First-principles data

DD-PBE0 on HSE06 geometries gives a Pt substitutional on Ge in tetragonal GeO2 (charge +1, spin 1/2, about D2h symmetry, nucleus: Ge with 6 O at 1.87 to 1.93 Å, 3.47 Å from the atom with the most spin, mean of 4 alike) a quadrupole coupling eQVzz/h of ⁷³Ge of 18.8 MHz and a net spin on the atom (in its Voronoi cell) of -0.001 electrons.